With r²SCAN molecular dynamics, we obtain for the recoil ejection of HfCl from the surface of chlorinated monoclinic HfO2(-111), with 2.3 terminal Cl and 6.9 bridging Cl per nm² (kick along the outward normal to the group HfCl as a whole with ligands that it shared with its neighbours, which has 6 Hf-O, 1 Hf-Cl and 1 Cl-Hf bonds to the surface and whose Hf lies 2.88 Å below the highest atom, 1.31 nm² cell at 0 K, one trajectory after a recoil of 15.58 eV, the departing fragment being the kicked atoms with any ligands that hung on them, less any that have broken away) (remark: may be off, as the trajectory didn't conserve energy well) a peak retarding force on the leaving fragment of 5.10 eV/Å and a rise of the departing fragment at the greatest force of 0.81 Å.
With r²SCAN molecular dynamics, we obtain for the recoil ejection of AlF from the surface of AlN(0001), with NH2 on three in four of the top Al atoms and NH3 on the rest, then modified (NH2 replaced by F: 1.0 per nm²) (centre-of-mass kick of 15.69 eV on AlF along the outward normal, anchored by 3 Al-N bonds, Al 2.52 Å under the highest atom, 1.00 nm² cell, 0 K, one trajectory, fragment defined as the kicked atoms plus attached ligands, excluding any that came off) (remark: may be off, as the trajectory didn't conserve energy well) a peak retarding force on the leaving fragment of 7.70 eV/Å and a rise of the departing fragment at the greatest force of 1.20 Å.
Calculations on the recoil ejection of Cu from the surface of clean Cu(110) surface after addition of 11.2 Cl/nm² (kick along the outward normal to the Cu atom, which has 3 Cu-Cu and 3 Cu-Cl bonds to the surface and lies 0.84 Å below the highest atom, 0.72 nm² cell at 0 K, one trajectory after a recoil of 4.862 eV, the departing fragment being the kicked atoms with any ligands that hung on them, less any that have broken away) with r²SCAN molecular dynamics yield a peak retarding force on the leaving fragment of 2.19 eV/Å and a rise of the departing fragment at the greatest force of 2.67 Å.